1. Ba2La2SbAs (Cmcm): r2SCAN meta-GGA calculated VBM–CBM gap 0.00 eV
2. manganese germanide Mn3Ge (Pm-3m), (311) surface, film thickness 4.3 Å: optPBE-vdW (remark: doubtful) magnetic moment 1.14 μB per atom
3. Pt-In compound Pt3In (C2/m): r2SCAN+SOC DOS within ~0.4 eV of E_F 0.577 states/eV per atom
4. Hf3Ti2S5Se5 (Cm), sheet, 1 layer: r2SCAN+D3(BJ) ionization potential (IP) 5.87 eV
5. potassium gadolinium sulfide KGdS2 (R-3m), (11-20) surface, film thickness 4.0 Å: HSE06 hybrid DFT ionization potential (IP) 5.70 eV
6. GeSi3 (P-4m2), (100) surface, 13.6 Å film, hydrogen-capped: DFT-LDA ionization potential (IP) 4.43 eV
7. O10Os3P2Ru (C2/m): HSE06 hybrid DFT (remark: doubtful: it includes the strain energy of another functional's geometry) E_form -1.18 eV per atom
8. CGaTi2 MAX phase(10-10) (P6_3/mmc), film thickness 5.3 Å: GGA-PBEsol E_surf 2.66 J m⁻²
9. Y2Co3Ge (P63/mmc), (10-10) surface, 4.5 Å film: GGA-PBEsol vacuum work function 3.07 eV
10. Li2HfCl6 (R-3), sheet, 1 layer: vdW-DF2 EA 4.15 eV
11. Hf-Zr-Bi compound HfZrBi (Pnma), (001) surface, film thickness 14.2 Å: GGA-PBEsol DOS within ~0.2 eV of E_F 0.955 states/eV per atom
12. C3OSc8Se3 (R-3m): r2SCAN meta-GGA lattice parameter a 6.890 Å, lattice constant c 18.13 Å
13. titanium zinc antimonide Ti5ZnSb2 (I4/mcm), (101) surface, film thickness 9.2 Å: GGA-PBEsol DOS within ~0.2 eV of E_F 1.204 states/eV per atom
14. MgCo2V2O8 (C2/m): HLE16 largest local magnetic moment (spin contribution) 2.583 μB
15. ZrPt4Pd (Cmcm): HSE06 hybrid DFT DOS within ~0.4 eV of E_F 0.445 states/eV per atom
16. Au-Cu-Zn compound Au12Cu3Zn (P4/mmm), indium-for-gold substitution (site 3 of 5), 4.17% In doping: GGA-PBEsol (remark: doubtful) DOS within ~0.4 eV of E_F 0.295 states/eV per atom
17. magnesium metasilicate post-perovskite, chromium-for-silicon substitution, 16.7% Cr doping: r2SCAN meta-GGA (remark: doubtful) calculated largest energy gap near the Fermi level 1.444 eV; vs measured: undoped MgSiO3 (enstatite, Pbca): band gap = 8.8 eV (300 K, normal-incidence specular reflectance)
18. calcium gold tin nitride Ca4AuSnN2 (Amm2), (010) surface, film thickness 3.5 Å: optB88-vdW (remark: doubtful: the cells may differ in a second way, such as a distortion that only some of them made, so their differences needn't come from the stated change) vacuum work function 2.79 eV
19. Al2Se2SrTe2 (Cccm): GGA-PBEsol calculated largest energy gap near the Fermi level 2.027 eV, calculated gap between the highest occupied and lowest unoccupied levels 2.027 eV
20. Hf2S7SeZr2 (Cm), atomically thin sheet, 2L: HSE06+D3(BJ) ionization potential (IP) 6.76 eV
21. Zr-Ti-Au compound ZrTiAu6 (C2/m), niobium-for-zirconium substitution, 1/4 substitution: GGA-PBEsol substitution energy E_sub 1.65 eV
22. Ag-Al compound Ag4Al (I4/m), (101) surface, film thickness 10.2 Å: DFT-LDA (remark: doubtful: it includes the strain energy of another functional's geometry) E_surf 1.43 J m⁻²
23. ruthenium nickel germanide RuNi3Ge2 (Pmc2_1): GGA-PBEsol DOS within ~0.4 eV of E_F 0.631 states/eV per atom
24. Ge2Si6TaTi3 (C222), neutral silicon antisite on the germanium site, supercell size: 24 atoms: r2SCAN meta-GGA mean outward relaxation of the nearest neighbours around the defect -0.023 Å, largest displacement magnitude among host-lattice atoms 0.047 Å